First-principles data

1. luzonite Ga3AlAs4 (space group P-43m), Ba on Ga's site, an ordered alloy, with the pure elements as reservoirs: HSE06 (remark: not checked against measurements) formation energy for E_F in the middle of the band gap 1.68 eV, most stable charge state with the Fermi level at midgap -1 e, defect formation energy at the valence band maximum (q = +1) 1.63 eV, defect formation energy at the valence band maximum (q = 0) 1.85 eV, defect formation energy at the valence band maximum (q = -1) 2.51 eV
2. CSi (space group F-43m), aluminum on the silicon sublattice at the Si-core 90° Shockley partial dislocation, Burgers vector 1/6⟨112⟩, line along ⟨110⟩, glide plane (111), core structure: glide set, with the double-period reconstruction, one defect per 12.3 Å of line: HSE06 on r2SCAN geometries (remark: not checked against measurements) stable q (core site, E_F − E_V = E_g/2) 1 e, lowest-formation-energy charge state in the bulk crystal, E_F at midgap -1 e, core-site defect level (+1/-1) above bulk E_v 1.28 eV
3. amorphous phase of In-Ga-Zn-O with 2:1:1 cation stoichiometry, Ga atom (neighbours O at 1.82, 1.83 and 1.93 Å; H at 1.57 Å; nearest metal In at 3.13 Å; 1.57 Å from the defect) at an O vacancy holding one H (charge -1; as H on metal; the missing O was bonded to 1 In and 2 Ga; nearest metals Ga at 1.9 Å, Ga at 2.0 Å, In at 2.3 Å, In at 3.0 Å and Zn at 3.5 Å): r2SCAN ΔSCF (remark: not checked against measurements; a learned potential made the glass; it may ionize in a larger cell; metals trap two of the electrons, and in HSE06 such forms are almost never as stable as charge +1; without the cell's charged background, about 0.2 eV higher per unit of positive charge) gallium 2p core-level binding energy minus its mean value in the film without defects -0.23 eV
4. interstitially incorporated Sn in amorphous LaAlO3, q = +2, E_F = E_g/2 above the VBM, average of the lowest-energy sites of all cells: r2SCAN+rVV10 on r2SCAN geometries (remark: not checked against measurements; a learned potential made the glass) E_sol (ref. bulk Sn) 0.50 eV, solution energy referenced to the isolated Sn atom -2.88 eV
5. bare W(110) surface, Cl atom (bonded to Ti, and to W of the surface; one of 4 alike) of intact adsorbed TiCl4, θ = 0.88 nm⁻²: r2SCAN ΔSCF on r2SCAN+rVV10 geometries (remark: its lab check passed, but had no case like this; at best metastable, as a reacted form is lower) Cl 2p3/2 core-level binding energy (CLBE, Fermi-level reference, aligned to one measured peak) 198.77 eV
6. reaction Ni(CH2CHCH2)(Cp)* → Ni(cyclo[CCHCHCHCH])(CH2CHCH2)* + H* on Ni/Si-terminated NiSi(010) (axes b < a < c): rev-vdW-DF2 (remark: the barrier may be far too high, as the path may not begin at the reactant's lowest pose) TS C···H distance (bond cleavage) 1.55 angstrom, ν‡ (magnitude of the imaginary frequency, fixed slab) 868 1/cm, Q_ads^TS (Bader, net) -0.93 e, E_ZPE(TS) − E_ZPE(IS) -0.13 eV
7. the reaction Al(N(CH3)2)(Cp)* → Al(Cp)* + N(CH3)2* on Al-terminated D023-ZrAl3(110): optB88-vdW//rev-vdW-DF2 (remark: the same calculation in rev-vdW-DF2 missed its lab check) reaction barrier measured from the adsorbed reactant 0.78 eV
8. substitutional Zr on the W site in amorphous W4N, arithmetic mean over sites: PBEsol on r2SCAN geometries (remark: not checked against measurements; a learned potential made the glass) E_sub with μ_Zr and μ_W set to the bulk elements -0.17 eV
9. bare Ta(110) surface, surface Ta atom (bonded to H and 10 Ta; level with the adsorbate-free surface's top heavy atom; one of 2 alike) beside reacted SiHMe3 (split into C3H9Si (on Ta) and H (on Ta)), θ = 0.81 nm⁻²: PBEsol ΔSCF on r2SCAN+rVV10 geometries (remark: its lab check passed, but had no case like this; other products may be lower) Ta 4f7/2 core-level binding energy (CLBE, Fermi-level reference, aligned to one measured peak) 21.92 eV, Ta 4f7/2 relative binding energy (substrate line set to zero) 0.35 eV
10. amorphous SiO2 surface model (OH coverage = 4.1 nm⁻²), band of the bend of OH bonded to Si (mixed with the Si-O stretch of OH bonded to Si; 2 modes per cell) at the reacting site after the step O-H* + O-HfI3* → (O)2HfI2* + HI (earlier: HfI4 binds at O-H and loses I as HI), A_cell = 1.5 nm²: GGA-PBEsol (remark: such values missed their lab check in r2SCAN+rVV10; one small patch, and a learned potential made the glass; the product may have lower forms; less sure, as it couples to atoms that were held) intensity-weighted ⟨ν̃_harm⟩ 857 1/cm
11. theta-TaN (space group P-6m2), Zr on Ta's site next to a vacancy of Ta, in the lowest form on its migration path: GGA-PBEsol (remark: a rival form or path lies close; not checked against measurements) lowest principal value of the force dipole tensor (positive when it dilates the crystal) -16.7 eV, middle principal value of the elastic dipole tensor P_ij (positive = expands the crystal) 0.5 eV, maximum eigenvalue of the elastic dipole tensor P_ij (positive = expansive) 6.2 eV
12. Cu_Al at the CSL interface between Al3Sc(111) and 3C-SiC(111) with Si termination of the 3C-SiC, one solute per 1.16 nm² of interface, lattice-matched at 4:13 surface cells with a 13.9° twist, mismatch strain of 4.1% and 4.1% taken up by SiC: GGA-PBEsol (remark: the same calculation in r2SCAN missed its lab check; an idealized interface, with no sites tried inside the SiC; the conductor would break within itself first) change in ideal work of separation per segregant atom, Rice-Wang thermodynamic model, segregant on the Al3Sc fracture surface (negative if embrittling) 0.43 eV
13. 2H-MoS2:V (P63/mmc, [V] = 5.8×10²⁰ cm⁻³, 3.12% of Mo sites), layered crystal in bulk form, neutral dopant superlattice, r2SCAN+rVV10 cell parameters of the undoped host, SOC excluded: r2SCAN on r2SCAN+rVV10 geometries (remark: not checked against measurements) hole Fermi energy measured down from the top of the valence band 0.290 eV, E_C − E_F 1.282 eV
14. HfZrO4 (space group Pc), Si on Hf's site next to a vacancy of O, polar orthorhombic phase, Hf and Zr in alternate (001) planes, charge +1, spin 1/2, on the O site with 2 Hf and 2 Zr at a mean 2.19 Å, about C1 symmetry, nucleus: Zr with 6 O at 2.06 to 2.27 Å, 3.4 Å from the atom with the most spin: HSE06 (remark: this charge is never the stable one) spin density integrated over the atom's Voronoi cell 0.167 electrons, l = 0 projected spin population in the atom's PAW sphere 0.010 electrons, integrated p spin density inside the atomic PAW sphere 0.004 electrons, d-orbital spin population in the atom's PAW sphere 0.076 electrons, f-orbital spin population in the atom's PAW sphere 0.001 electrons
15. the gas-phase ion-pair formation e⁻ + HNsBu2 → CH3CH2CH(CH3)NH⁺ (rearranged) + CH3CHCH2CH3⁻ + e⁻, parent molecule: di-sec-butylamine: CCSD(T)//ωB97X-D3(BJ) (remark: not checked against measurements) thermochemical onset at 0 K 8.38 eV
16. As on Ga's site with added H near the interface of Al2O3 on cation-terminated In0.5Ga0.5As(001), 3.1 Å into the In0.5Ga0.5As from interface 1, the upper cation-terminated (001) face of In0.5Ga0.5As against Al2O3: HSE06 (remark: one site in one model; the defect moves or rebonds away from this site; its depth differs with its charge; not checked against measurements) binding energy of H relative to a free H atom (positive if bound), charge state 0 before and after binding 1.63 eV
17. O2Ti (space group I41/amd), anatase-type lattice, resolved shear along [010] on the (001) plane, with the other five stress components relaxed: r²SCAN E_strain at shear strain γ = 1.4% 0.4 meV atom⁻¹, E_strain at shear strain γ = 3.5% 2.2 meV atom⁻¹, E_strain at shear strain γ = 7% 8.7 meV atom⁻¹, E_strain at shear strain γ = 10.5% 18.8 meV atom⁻¹, E_strain at shear strain γ = 14% 31.3 meV atom⁻¹, E_strain at shear strain γ = 17.5% 44.8 meV atom⁻¹
18. the reaction Al(acac)(CH3)* → Al(CH3)* + acac* on Mo(111), acac: acetylacetonate: optB88-vdW//rev-vdW-DF2 (remark: the same calculation in rev-vdW-DF2 missed its lab check) reaction barrier measured from the adsorbed reactant 1.52 eV
19. hydroxylated monoclinic ZrO2(-111), with 4.5 bridging OH per nm², band of the antisymmetric Hf-O stretch of O bonded to Hf and Zr (mixed with the Zr-O stretch of O bonded to Hf and Zr; antisymmetric Zr-O stretch of O bonded to Hf and three Zr; 2 modes per cell) at the reacting site after the step O-H* + O-HfCl3* → (O)2HfCl2* + HCl (earlier: HfCl4 binds at O-H and loses Cl as HCl), 1.3 nm² cell: r2SCAN+rVV10 (remark: the product may have lower forms; less sure, as it couples to atoms that were held) weight of the assigned motion in the band 44 %
20. transition state of OH⁻-mediated Mo-O bond scission in MoO2(OH)-OMoO2OH (a MoO3 cluster model) in aqueous solution, no further explicit waters, etchant at 1 mol/L, hydrolysis; at this point: Mo-O breaks: B3LYP-D4/C-PCM Mo–O distance to the leaving group 2.858 angstrom, imaginary frequency (absolute value) 66 1/cm
21. wurtzite OZn (space group P63mc), substitutional Mn on the Zn site (Mn_Zn), uncharged, 5 unpaired electrons per defect, mean over crystal directions: PBEsol (partly with r2SCAN force constants) + T-matrix and Boltzmann transport (remark: the same calculation in r2SCAN missed its lab check; leaves out scattering by the defect's spin or reorientation) κ_lat(300 K) at a defect concentration of 1×10¹⁷ cm⁻³ 46.4 W m⁻¹ K⁻¹, phonon thermal conductivity at room temperature and a defect density of 1 × 10¹⁸ cm⁻³ 46.3 W m⁻¹ K⁻¹, phononic thermal conductivity at room temperature with 1 × 10¹⁹ defects per cubic centimetre 45.9 W m⁻¹ K⁻¹, κ_latt(300 K) at a defect concentration of 1×10²⁰ cm⁻³ 42.0 W m⁻¹ K⁻¹, lattice thermal conductivity (LTC) with 1 × 10^21 defects/cm^3 at room temperature 27.9 W m⁻¹ K⁻¹
22. amorphous In-Ga-O with In:Ga = 2:1, O atom (bonded to 1 In and 2 Ga; 3.05 Å from the defect) at interstitial H (charge -1; as a hydroxyl; nearest metals Ga at 2.5 Å, In at 2.7 Å, In at 2.8 Å, In at 3.0 Å and In at 3.1 Å): HSE06 on r2SCAN geometries (remark: such values missed their lab check; a learned potential made the glass; it may ionize in a larger cell; metals trap two of the electrons, and in HSE06 such forms are almost never as stable as charge +1; includes a lasting rearrangement of the glass) ¹⁷O quadrupole coupling constant (C_Q) 6.06 MHz
23. H2O* + O* → 2 OH* reaction on rhodium (111) predosed to 11.9 O per nm², lateral cell area: 1.01 nm²: rev-vdW-DF2 (remark: this method missed its lab check on clean surfaces' barriers; the layer rearranges into a higher form than its reference, and a lower one may exist; the top lies below the separated reactants or products) E_TS − E_IS, with the reactants adsorbed separately as the initial state 0.67 eV, reverse barrier referenced to the products adsorbed separately -0.06 eV, transition-state energy relative to that on the clean surface, both referenced to the gas phase 1.47 eV
24. diamond cubic Si (space group Fd-3m), interstitial C paired with substitutional Au (C_i–Au_Si), total magnetic moment 2 μB for q = +1 and 1 μB for q = 0: DD-r2SCAN (remark: the same atoms are lower as another defect; the spin is unsure; the carrier changes its orbital on the way; from an extrapolated curve; such barriers missed their lab check, and real ones can be far lower) classical hole capture barrier at charge 0 from the configuration coordinate diagram 0.01 eV
25. missing O atom near the interface of SiO2 on a relaxed Si0.5Ge0.5(001) substrate, depth in a-SiO2 = 0.0 Å, relative to interface 1: TASK (remark: one site in one model; shallow levels aren't counted) stable charge state q for E_F anywhere in the Si0.5Ge0.5 band gap 0.00 e
26. vapor-phase oxidative addition (OA) step MoI4 + H2 → MoH2I4: ωB97X-D3(BJ) ΔS_r(T = 298 K, P = 1 bar) -111.5 J/(mol K), vibrational zero-point term in Δ_rH 15.7 kJ/mol
27. hafnon (HfO4Si), substitutional Sb on the Hf site (Sb_Hf), charge -2, spin 1/2, about D2d symmetry, nucleus: Hf with 8 O at 2.03 to 2.39 Å, 3.64 Å from the atom with the most spin, mean of 4 alike: PBEsol on HSE06 geometries (remark: this charge is never the stable one) spin density integrated over the atom's Voronoi cell 0.020 electrons
28. near-interface Si dangling bond backed by three N, Si3N4 on the polar faces of Al0.25Ga0.75N, 5.1 Å into the amorphous Si3N4 from interface 2, the N face, (000-1), of Al0.25Ga0.75N against Si3N4, total charge 0, reaction: Si-H → bare Si + H on a nearby anion: HISS + transition-state theory with a kT/h prefactor (remark: one path at one site in one model; not checked against measurements) log10 k_f (k_f in s⁻¹, ZPE-corrected) at 125 °C -16.1, log10 k_f (k_f in s⁻¹, ZPE-corrected) at 400 °C -4.0, log10 of the backward rate constant in s⁻¹, including ZPE correction, at 125 °C 5.2, log10 of the backward rate constant in s⁻¹, including ZPE correction, at 400 °C 8.6
29. β-Si3N4(0001) with 6.0 NH2 and 6.0 NH per nm², W atom (in Cl3H3N2W; bonded to N and 3 Cl, and to N of the surface) of the adsorbed product of the step N-WCl4* + N2H4 → N-WCl3(NHNH2)* + HCl (earlier: WCl5 binds at N-H and loses Cl as HCl), coverage 0.67 per nm²: r2SCAN ΔSCF on r2SCAN+rVV10 geometries (remark: its lab check passed, but had no case like this; its calibration, in a metal, may not carry over; the product may have lower forms; about the mean of a spin-split line; less sure for a transition metal in a compound) E_B(W 4f7/2) (adsorbate-free surface E_vac = 0, calibrated to one experimental line) 37.08 eV
30. o-HfO2 (space group Pca21), substitutional Sc on the Hf site paired with substitutional N on the O site (Sc_Hf–N_O), charge +1, spin 1/2, on the O site with 3 Hf at a mean 2.10 Å, about C1 symmetry, nucleus: Hf with 7 O at 2.09 to 2.29 Å, 3.08 Å from the atom with the most spin: PBEsol on HSE06 geometries (remark: the electron may be partly the host's own; the isotropic part lacks core polarization) Hf-177 isotropic HFCC 30.0 MHz, ¹⁷⁷Hf anisotropic hyperfine parameter b (A∥ = a + 2b) 3.08 MHz
31. amorphous phase of In-Ga-Zn-O with 1:4:1 cation stoichiometry, O atom (neighbours Ga at 1.83 Å (which has 4 O), Ga at 1.85 Å (4 O), In at 2.24 Å (5 O); 2.34 Å from the defect) at an O vacancy (charge +2; the missing O was bonded to 2 Ga and 1 Zn; nearest metals Ga at 2.1 Å, Ga at 2.4 Å, Ga at 2.8 Å, Ga at 3.0 Å and Zn at 3.2 Å): r2SCAN with half a core hole (remark: such values missed their lab check; a learned potential made the glass) O K-edge NEXAFS onset shift referenced to the same atom without the defect 0.49 eV, O K-edge absorption centroid shift relative to the same atom without the defect -0.19 eV
32. one hydrogen atom adsorbed on a 1T-phase HfSe2 monolayer: r2SCAN+rVV10 (remark: this method missed its lab check on barriers; may depend on the cell and k-mesh) surface migration energy by the hopping mechanism, easiest direction 0.252 eV